Computed values

monoclinic Al2Ge2O7 (space group C2/c) was studied in Meep, on r2SCAN with the gap of HSE06, where its wire-grid polarisation extinction ratio for 193 nm light equals 2.2 dB and its TM transmittance of the wire-grid polarizer at 193 nm equals 84 %.
Within an index that was given by hand, fcc Co (gap: HSE06, wavelength: 193, period: 100, width: 30, height: 150) (remark: with an index that was given by hand) is found to have a wire-grid polarisation extinction ratio for 193 nm light of 18.0 dB, a TM transmittance of the wire-grid polarizer at 193 nm of 27 %, a film refractive index at 193 nm of 1.57 and an optical constant k of the film at 193 nm of 1.30.